{"formula": "HgGeSe", "sg": "No. 67", "xc": "r²SCAN+rVV10", "hyperbolic bandwidth [eV]": 0.14, "C* value in CIELAB colour space": 3, "CIE 1976 lightness (L*)": 81, "a*": -1, "b* color value (+ yellow, − blue)": -2, "minimum principal-axis plasma energy ħω_p,min [eV]": 3.66}